With sX-LDA, we obtain for orthorhombic Mo2S3Te [Pmc21, orthorhombic] a calculated band gap E_g of 0.96 eV. With DFT-LDA, we obtain for a (010)-oriented surface of orthorhombic Al3PAs2 [Imm2, orthorhombic] (11.9 Å thick) (remark: doubtful: it includes the strain energy of another functional's geometry) a specific surface energy of 0.92 J m-2. With GGA-PBEsol, we obtain for monoclinic PtPd2Ag6 [C2/m, monoclinic] a lowest zone-centre optic mode frequency (negative when imaginary) of 68.82 cm-1. With HISS, we obtain for a 2D sheet of orthorhombic HgSe [Pnma, orthorhombic] (number of layers: 3) a CBM effective mass of 0.18 m_0. With PBEsol+DMFT, we obtain for trigonal Ta2W3Mo4 [P-3m1, trigonal] a largest local d moment surviving at long times in the paramagnet of 0.042 μB and a max. instantaneous d moment of 1.715 μB. With GGA-PBEsol, we obtain for a neutral Co-on-Ti antisite (site 2 of 2) in Ti2Mn2Co2GaAl [P-4m2] (32-atom cell, from the pure elements) a formation energy E_f of 1.30 eV. With GGA-PBEsol, we obtain for a (100)-oriented surface of tetragonal SrPtGe3 [I4mm, tetragonal] (4.5 Å thick) a work function of 4.09 eV. Calculations on a neutral S vacancy (3-fold site) in Ta4AlS8 [I-4m2] (26-atom cell) with r²SCAN yield an average outward displacement of the defect's nearest neighbors of -0.140 Å and a maximum host-atom displacement Δr_max of 0.142 Å.